Calculated properties

According to r²SCAN, Cu2MnZn (space group Fm-3m) has a formation enthalpy of -0.08 eV atom⁻¹.
At the r²SCAN level, Ni16Si7Ti6 G-phase shows a formation enthalpy of -0.72 eV atom⁻¹.
At the r2SCAN+rVV10 level, F7Mn2 (space group C2) shows a formation enthalpy of -2.73 eV atom⁻¹.
At the GGA-PBE level, MgCrO2 (space group P2/c) shows a formation enthalpy of -2.00 eV atom⁻¹.
According to r2SCAN+rVV10, F6HfTl2 (space group P-3m1) has a formation enthalpy of -3.18 eV atom⁻¹.
According to r2SCAN+rVV10, AsCdTl (space group Pnma) has a formation enthalpy of -0.13 eV atom⁻¹.
At the GGA-PBE level, CCeN2W2 (space group C2/m) shows a formation enthalpy of -0.58 eV atom⁻¹.
At the r²SCAN level, Ac2BaP2 (space group P4/nmm) shows a formation enthalpy of -1.40 eV atom⁻¹.